According to r²SCAN, fcc Al(111) surface with one Ti adatom per surface cell (111 Å² surface supercell) has a mean Al-Ti bond length at the interface with the substrate, added-atom bonds only of 2.67 Å.